DFT results

formula, space group, functional, remark, result
ScRh2Sb, No. 139, r²SCAN, -, magnetic moment per atom 0.0 Bohr magnetons per atom
LiMnN, No. 129, r2SCAN+rVV10, -, highest magnetic moment on any atom 3.34 Bohr magnetons; μ0M 0.00 T; E(lowest non-FM order) − E(FM) -700 meV per magnetic atom
ThTiI6, No. 148, r2SCAN+rVV10, the magnetic order is undecided, highest magnetic moment on any atom 1.64 Bohr magnetons; μ0M 0.07 T; E(lowest non-FM order) − E(FM) 1 meV per magnetic atom
MnHf(BO3)2, No. 5, HSE06, -, HSE06 band gap 4.65 eV
LiMgCu, No. 107, r²SCAN, -, magnetic moment per atom 0.0 Bohr magnetons per atom
Cs3PbF5, No. 6, r²SCAN, -, ρ 5.23 g cm⁻³; energy relative to competing phases 31 meV per atom; atomization energy per atom 3.77 eV/atom
Sc2InGa, Pmmm, r²SCAN, -, average volume per atom 20 Å3/atom
ZnRh2O4 spinel, -, PBE, -, ρ 6.98 g cm⁻³; energy relative to competing phases 7 meV per atom; atomization energy per atom 4.49 eV/atom
MgTlBi, Pnma, r2SCAN+rVV10, -, magnetic moment per atom 0.0 Bohr magnetons per atom
K2BaMo2O8, No. 166, r2SCAN+rVV10, -, magnetic moment per atom 0.0 Bohr magnetons per atom
MgI2, No. 64, r2SCAN+rVV10, -, theoretical band gap Eg 3.8 eV
HfAuAl, No. 186, r²SCAN, -, average volume per atom 18 Å3/atom